First-principles data

| Formula | Symmetry | System | Functional | Remark | Change in relaxed work of separation per C atom (bulk-to-surface segregation energy, negative if embrittling) [eV] | Change in relaxed work of separation ΔW_sep/W_sep,0 relative to the pure crystal [%] | Relaxed work of separation W_sep (both surfaces combined) [J m⁻²] |
|---|---|---|---|---|---|---|---|
| CoSi2 | Fm-3m | cleavage fracture along a (111) sheet of C_i defects, fluorite (C1) structure, 2.05 C atoms/nm², i.e. 1 per 4 primitive cells of the cleavage plane, no net charge in the cell, fracture between atomic planes separated by 1.53 Å, both surfaces terminated by Si | r²SCAN+rVV10 on r²SCAN geometries | not checked against measurements | -1.08 | -9.2 | 3.49 |